Calculated properties

| crystal | symmetry | functional | average volume per atom [Å^3/atom] |
|---|---|---|---|
| triclinic Bi16NiO48Y15 | P1, No. 1 | r²SCAN | 16 |
| cubic Mg6MnO8 | Fm-3m, No. 225 | HSE06 | 10 |